## Bi2MgSnO6 in P21/c
r2SCAN results
mean atoms-in-molecules (AIM) charge on Bi: 1.93 e
mean atoms-in-molecules (AIM) charge on Mg: 1.77 e
mean atoms-in-molecules (AIM) charge on Sn: 2.53 e
mean atoms-in-molecules (AIM) charge on O: -1.36 e

## Cs6Si2OS6 in P21/c
r2SCAN+rVV10 results
mean atoms-in-molecules (AIM) charge on Cs: 0.80 e
mean atoms-in-molecules (AIM) charge on Si: 2.87 e
mean atoms-in-molecules (AIM) charge on O: -1.72 e
mean atoms-in-molecules (AIM) charge on S: -1.47 e

## F₆TlW in P-1
r2SCAN+U results
mean atoms-in-molecules (AIM) charge on Tl: 0.95 e
mean atoms-in-molecules (AIM) charge on W: 3.19 e
mean atoms-in-molecules (AIM) charge on F: -0.69 e

## GaNiPd₂ in Fm-3m
r2SCAN results
mean atoms-in-molecules (AIM) charge on Pd: -0.42 e
mean atoms-in-molecules (AIM) charge on Ni: 0.19 e
mean atoms-in-molecules (AIM) charge on Ga: 0.65 e

## Cu₃Ni in I4/mmm
r2SCAN results
mean atoms-in-molecules (AIM) charge on Ni: -0.06 e
mean atoms-in-molecules (AIM) charge on Cu: 0.02 e

## LaScIr in Pnma
r2SCAN results
mean atoms-in-molecules (AIM) charge on La: 1.17 e
mean atoms-in-molecules (AIM) charge on Sc: 1.44 e
mean atoms-in-molecules (AIM) charge on Ir: -2.61 e

## KErO2 in R-3m
r2SCAN results
mean atoms-in-molecules (AIM) charge on K: 0.81 e
mean atoms-in-molecules (AIM) charge on Er: 2.12 e
mean atoms-in-molecules (AIM) charge on O: -1.46 e

## BaPdIn6 in P4/mmm
r2SCAN results
mean atoms-in-molecules (AIM) charge on Ba: 1.22 e
mean atoms-in-molecules (AIM) charge on Pd: -0.86 e
mean atoms-in-molecules (AIM) charge on In: -0.06 e

## C₁₄H₁₀N₂O₆V in P-1
r2SCAN+rVV10 results
mean atoms-in-molecules (AIM) charge on N: -1.35 e
mean atoms-in-molecules (AIM) charge on H: 0.21 e
mean atoms-in-molecules (AIM) charge on V: 2.09 e
mean atoms-in-molecules (AIM) charge on C: 0.39 e
mean atoms-in-molecules (AIM) charge on O: -1.17 e

## BRu₆Zr₂ in Fm-3m
r2SCAN results
mean atoms-in-molecules (AIM) charge on Zr: 1.67 e
mean atoms-in-molecules (AIM) charge on Ru: -0.52 e
mean atoms-in-molecules (AIM) charge on B: -0.23 e

## Cl₃Gd₅O₁₀Se₂ in C2/m
r2SCAN results
mean atoms-in-molecules (AIM) charge on Gd: 2.18 e
mean atoms-in-molecules (AIM) charge on Se: 2.13 e
mean atoms-in-molecules (AIM) charge on Cl: -0.77 e
mean atoms-in-molecules (AIM) charge on O: -1.29 e

## CN₅O₂Rb in Cc
r2SCAN results
mean atoms-in-molecules (AIM) charge on Rb: 0.91 e
mean atoms-in-molecules (AIM) charge on C: 1.43 e
mean atoms-in-molecules (AIM) charge on O: -0.50 e
mean atoms-in-molecules (AIM) charge on N: -0.27 e

## C₃₂H₄₀N₂S₂ in P-1
r2SCAN+rVV10 results
mean atoms-in-molecules (AIM) charge on C: 0.05 e
mean atoms-in-molecules (AIM) charge on H: 0.01 e
mean atoms-in-molecules (AIM) charge on N: -1.29 e
mean atoms-in-molecules (AIM) charge on S: 0.25 e

## As₂LaNiRu in P4/nmm
r2SCAN results
mean atoms-in-molecules (AIM) charge on La: 1.56 e
mean atoms-in-molecules (AIM) charge on Ni: -0.17 e
mean atoms-in-molecules (AIM) charge on Ru: -0.34 e
mean atoms-in-molecules (AIM) charge on As: -0.52 e

## Pd₃Si in I-4
r2SCAN results
mean atoms-in-molecules (AIM) charge on Pd: -0.29 e
mean atoms-in-molecules (AIM) charge on Si: 0.88 e

## YFe4B4 in P42/n
r2SCAN results
mean atoms-in-molecules (AIM) charge on Y: 1.78 e
mean atoms-in-molecules (AIM) charge on Fe: 0.25 e
mean atoms-in-molecules (AIM) charge on B: -0.69 e

## AuTe₃Y₄ in Cmmm
r2SCAN+rVV10 results
mean atoms-in-molecules (AIM) charge on Y: 1.72 e
mean atoms-in-molecules (AIM) charge on Au: -2.39 e
mean atoms-in-molecules (AIM) charge on Te: -1.49 e

## C₂H₄CdIN₅ in P2₁/c
r2SCAN+rVV10 results
mean atoms-in-molecules (AIM) charge on Cd: 1.11 e
mean atoms-in-molecules (AIM) charge on C: 1.64 e
mean atoms-in-molecules (AIM) charge on N: -1.13 e
mean atoms-in-molecules (AIM) charge on H: 0.45 e
mean atoms-in-molecules (AIM) charge on I: -0.53 e

## K3Sc3HfS8 in R-3m
r2SCAN results
mean atoms-in-molecules (AIM) charge on K: 0.82 e
mean atoms-in-molecules (AIM) charge on Sc: 1.89 e
mean atoms-in-molecules (AIM) charge on Hf: 2.28 e
mean atoms-in-molecules (AIM) charge on S: -1.30 e

## CuZnRhF6 in P42nm
r2SCAN results
mean atoms-in-molecules (AIM) charge on Cu: 1.06 e
mean atoms-in-molecules (AIM) charge on Zn: 1.53 e
mean atoms-in-molecules (AIM) charge on Rh: 1.55 e
mean atoms-in-molecules (AIM) charge on F: -0.69 e

## Rh₆SnTa in P4/mmm
r2SCAN results
mean atoms-in-molecules (AIM) charge on Ta: 1.64 e
mean atoms-in-molecules (AIM) charge on Rh: -0.42 e
mean atoms-in-molecules (AIM) charge on Sn: 0.87 e

## Hf2NiRuSb2 in I-42d
r2SCAN results
mean atoms-in-molecules (AIM) charge on Hf: 1.61 e
mean atoms-in-molecules (AIM) charge on Ni: -0.94 e
mean atoms-in-molecules (AIM) charge on Ru: -1.36 e
mean atoms-in-molecules (AIM) charge on Sb: -0.46 e

## BiGaS₆Y₂ in P2₁/m
r2SCAN+rVV10 results
mean atoms-in-molecules (AIM) charge on Y: 2.03 e
mean atoms-in-molecules (AIM) charge on Bi: 1.36 e
mean atoms-in-molecules (AIM) charge on Ga: 1.32 e
mean atoms-in-molecules (AIM) charge on S: -1.12 e

## Ba2GaSe4 in P21/m
r2SCAN+rVV10 results
mean atoms-in-molecules (AIM) charge on Ba: 1.46 e
mean atoms-in-molecules (AIM) charge on Ga: 1.00 e
mean atoms-in-molecules (AIM) charge on Se: -0.98 e